{"compound": "ThMo6Se8", "space_group": "R-3", "system": "neutral Se vacancy, Se-rich", "method": "r2SCAN+rVV10", "formation energy [eV]": 3.26}
{"compound": "triclinic CaGe2O5", "method": "r²SCAN", "self-trapped hole (STH) binding energy [eV]": 0.87, "self-trapped hole level depth [eV]": 2.09}
{"compound": "MgNb2O4", "space_group": "Pnnm, No. 58", "system": "point defect H(i)", "method": "r2SCAN, against HSE06's band edges", "donor CTL below the CB minimum [eV]": 0.73, "acceptor level above the VBM [eV]": 1.59, "deepest defect level measured from the nearest band edge [eV]": 0.73, "ΔE_form(H_i, q = +1) at the VBM [eV]": 1.53}
{"compound": "TiTa2Au2C2", "space_group": "R-3m, No. 166", "method": "r²SCAN", "formation energy per atom [eV/atom]": -0.59}